Within r2SCAN+U+rVV10, Cs2NaMoCl6 double perovskite (Fm-3m) is found to have a formation energy of -1.95 eV per atom. Within DFT-r2SCAN, Ru$_8$Ti$_5$Zr$_3$Sr$_8$K$_8$O$_{48}$ (R3m) is found to have a formation energy of -2.46 eV per atom. Ti$_2$CuTe$_4$ (Fd$\bar{3}$m) was studied in DFT-r2SCAN, where its formation energy equals -0.68 eV per atom. Within r2SCAN+rVV10, Mo$_3$SnSiN$_5$ (P$\bar{3}$) is found to have a formation energy of -0.67 eV per atom. Within DFT-r2SCAN, Sn$_4$Tl$_2$K$_3$ (Immm) is found to have a formation energy of -0.22 eV per atom. Within r2SCAN+rVV10, BiAl2O5 (Pmc21) is found to have a formation energy of -2.48 eV per atom. Within r2SCAN+U, VInO$_3$ (Pcca) is found to have a formation energy of -2.19 eV per atom. Within DFT-r2SCAN, GaFe$_2$K$_3$O$_6$ (P2$_1$) is found to have a formation energy of -1.87 eV per atom. CdZn2Te3 (Cmc21) was studied in DFT-HSE06, where its formation energy equals -0.60 eV per atom. Pd$_6$NiSe$_4$ (P2$_1$) was studied in DFT-r2SCAN, where its formation energy equals -0.26 eV per atom. HfAl$_2$S$_5$ (P$\bar{3}$m1) was studied in r2SCAN+rVV10, where its formation energy equals -1.43 eV per atom. Zr$_3$GaN$_5$ (C2/m) was studied in DFT-r2SCAN, where its formation energy equals -1.48 eV per atom. Within r2SCAN+rVV10, SnAlInO$_4$ (Pnma) is found to have a formation energy of -2.10 eV per atom. Within r2SCAN+U, Mn$_8$CuLi$_3$O$_{16}$ (Pmm2) is found to have a formation energy of -1.96 eV per atom. WSc$_3$N$_5$ (R$\bar{3}$m) was studied in DFT-r2SCAN, where its formation energy equals -1.55 eV per atom. Si4ON5H (Cm) was studied in r2SCAN+rVV10, where its formation energy equals -1.47 eV per atom. Within DFT-r2SCAN, Be$_8$Pd$_7$Mn (Pm$\bar{3}$m) is found to have a formation energy of -0.50 eV per atom. CoSr$_2$Se$_4$ (P2$_1$/c) was studied in DFT-r2SCAN, where its formation energy equals -1.41 eV per atom. Within r2SCAN+U, TcMnO$_3$ (R3c) is found to have a formation energy of -1.86 eV per atom. Within DFT-r2SCAN, NbLa$_2$O$_4$ (I$\bar{4}$2m) is found to have a formation energy of -2.85 eV per atom. Within r2SCAN+rVV10, LaBiPtO5 (Cc) (no spin) is found to have a formation energy of -1.84 eV per atom. Ru$_2$B$_3$ (P6$_3$/mmc) was studied in DFT-r2SCAN, where its formation energy equals -0.36 eV per atom. Within DFT-r2SCAN, In3C (P21/m) is found to have a formation energy of 0.02 eV per atom. Within DFT-r2SCAN, Mn2VO5 (C2/c) is found to have a formation energy of -2.28 eV per atom. Within DFT-r2SCAN, CrBa$_2$S$_4$ (Pnma) is found to have a formation energy of -1.77 eV per atom. ScSiS3 (R-3) was studied in r2SCAN+rVV10, where its formation energy equals -1.41 eV per atom. double perovskite MnCoNd$_2$O$_6$ was studied in DFT-HSE06, where its formation energy equals -2.65 eV per atom. Within DFT-r2SCAN, V$_2$NbS (Cmcm) is found to have a formation energy of -0.63 eV per atom. Cu3NbO4 (P2/c) was studied in DFT-r2SCAN, where its formation energy equals -1.43 eV per atom. Ga$_2$O (P$\bar{1}$) was studied in DFT-r2SCAN, where its formation energy equals -1.13 eV per atom. Measurements on Ga2O (phase not stated) find a formation enthalpy of -85 kcal/mol (298 K). Ag$_4$Se (P2$_1$) was studied in r2SCAN+rVV10, where its formation energy equals -0.06 eV per atom. Within DFT-r2SCAN, CuZr2O5 (P212121) is found to have a formation energy of -2.87 eV per atom.